{"formula": "cadmium aluminum tin oxide (CdAl2SnO6)", "sg": "P-3m1", "xc": "r²SCAN+D3(BJ)", "lattice parameter a [angstrom]": 3.155, "length of lattice vector c [angstrom]": 13.36}
{"formula": "strontium iridium gallium germanide (Sr2Ir2GaGe)", "sg": "P4mm", "xc": "WC", "calculated energy gap [eV]": 0.0}
{"formula": "CaAuZn2", "case": "(010) film, about 10 Å thick (on the ordered crystal's own axes), with Li for the outermost Ca", "xc": "HSE06", "calculated energy gap [eV]": 0.0}
{"formula": "strontium platinum phosphide (SrPt3P)", "sg": "C2/m", "case": "Pd-for-Pt substitution (PdPt) (12-fold site), 1 in 18", "xc": "WC", "remark": "doubtful: it includes the strain energy of another functional's geometry", "ΔE_sub [eV]": 0.0}